Simulation summary

Calculations on Sr3Ga4O9 (P-1, No. 2) (temperature: 600 K) with r2SCAN yield a third-order force as a percentage of the second-order force for classical thermal displacements of 25, a percentage of the inverse lifetime of heat-carrying phonons due to four-phonon collisions of 26 and a 100 × κC/(κP + κC) of 44. With r2SCAN, we obtain for β-BaP2O6 (temperature: 600 K) a third-order force as a percentage of the second-order force for classical thermal displacements of 19, a percentage of the inverse lifetime of heat-carrying phonons due to four-phonon collisions of 23 and a 100 × κC/(κP + κC) of 34. Calculations on Zn3P2S8 (P-4n2, No. 118) (temperature: 300 K) with r2SCAN yield a third-order force as a percentage of the second-order force for classical thermal displacements of 16, a percentage of the inverse lifetime of heat-carrying phonons due to four-phonon collisions of 11 and a 100 × κC/(κP + κC) of 4. With r2SCAN+U, we obtain for Mn3SiS2F6 (C2, No. 5) (temperature: 300 K) a third-order force as a percentage of the second-order force for classical thermal displacements of 16, a percentage of the inverse lifetime of heat-carrying phonons due to four-phonon collisions of 22 and a 100 × κC/(κP + κC) of 21. With r2SCAN+U, we obtain for La4Ni3O8 (I4/mmm, No. 139) (temperature: 300 K) a third-order force as a percentage of the second-order force for classical thermal displacements of 17, a percentage of the inverse lifetime of heat-carrying phonons due to four-phonon collisions of 9 and a 100 × κC/(κP + κC) of 9. Calculations on CaAl2SiO6 (Cc) (at 300 K) with r2SCAN yield a third-order force as a percentage of the second-order force for classical thermal displacements of 13, a percentage of the inverse lifetime of heat-carrying phonons due to four-phonon collisions of 4 and a 100 × κC/(κP + κC) of 7. Calculations on CaNi2O3(O2) (Pmmn, No. 59) (temperature: 300 K) with r2SCAN+U yield a third-order force as a percentage of the second-order force for classical thermal displacements of 17, a percentage of the inverse lifetime of heat-carrying phonons due to four-phonon collisions of 10 and a 100 × κC/(κP + κC) of 3. With r2SCAN, we obtain for HoOCl (P4/nmm) (at 600 K) a third-order force as a percentage of the second-order force for classical thermal displacements of 19, a percentage of the inverse lifetime of heat-carrying phonons due to four-phonon collisions of 18 and a 100 × κC/(κP + κC) of 10. Calculations on MnHfBr6 (P-31c, No. 163) (temperature: 300 K) with r2SCAN+U+rVV10 yield a third-order force as a percentage of the second-order force for classical thermal displacements of 21, a percentage of the inverse lifetime of heat-carrying phonons due to four-phonon collisions of 12 and a 100 × κC/(κP + κC) of 12. Calculations on MnTi(BO3)2 (R-3, No. 148) (temperature: 600 K) with r2SCAN+U yield a third-order force as a percentage of the second-order force for classical thermal displacements of 19, a percentage of the inverse lifetime of heat-carrying phonons due to four-phonon collisions of 11 and a 100 × κC/(κP + κC) of 12. With r2SCAN, we obtain for tetragonal TaNi3 (temperature: 600 K) a third-order force as a percentage of the second-order force for classical thermal displacements of 18, a percentage of the inverse lifetime of heat-carrying phonons due to four-phonon collisions of 11 and a 100 × κC/(κP + κC) of 2. Calculations on CrVO3 (R-3, No. 148) (temperature: 300 K) with r2SCAN+U yield a third-order force as a percentage of the second-order force for classical thermal displacements of 14, a percentage of the inverse lifetime of heat-carrying phonons due to four-phonon collisions of 2 and a 100 × κC/(κP + κC) of 1. With r2SCAN, we obtain for LaMnN2 (Pmmn, No. 59) (temperature: 300 K) a third-order force as a percentage of the second-order force for classical thermal displacements of 14, a percentage of the inverse lifetime of heat-carrying phonons due to four-phonon collisions of 4 and a 100 × κC/(κP + κC) of 3. Calculations on TlSmTe2 (R-3m) (at 300 K) with r2SCAN+rVV10 yield a third-order force as a percentage of the second-order force for classical thermal displacements of 23, a percentage of the inverse lifetime of heat-carrying phonons due to four-phonon collisions of 17 and a 100 × κC/(κP + κC) of 6. Calculations on ScSbS3 (P21/m, No. 11) (temperature: 300 K) with r2SCAN+rVV10 yield a third-order force as a percentage of the second-order force for classical thermal displacements of 18, a percentage of the inverse lifetime of heat-carrying phonons due to four-phonon collisions of 4 and a 100 × κC/(κP + κC) of 4. With r2SCAN, we obtain for AgMgPO4 (I-4, No. 82) (temperature: 300 K) a third-order force as a percentage of the second-order force for classical thermal displacements of 14, a percentage of the inverse lifetime of heat-carrying phonons due to four-phonon collisions of 25 and a 100 × κC/(κP + κC) of 13.